We ran DFT-r2SCAN on Mn8Fe3H22 in P-43m, #215 and found that its net moment is 0.00 μB/atom.